compound & theory & result \\
\hline
compositionally disordered face-centered cubic Cu$_{0.833}$Zn$_{0.167}$ & r2SCAN & mean q$_{Bader}$(Cu) -0.04 e; mean q$_{Bader}$(Zn) 0.20 e \\
a random fcc Cu0.917Al0.083 alloy & r2SCAN & mean q$_{Bader}$(Cu) -0.15 e; mean q$_{Bader}$(Al) 1.67 e \\
compositionally disordered face-centered cubic Cu$_{0.917}$Ag$_{0.083}$ & r2SCAN & mean q$_{Bader}$(Cu) 0.01 e; mean q$_{Bader}$(Ag) -0.16 e \\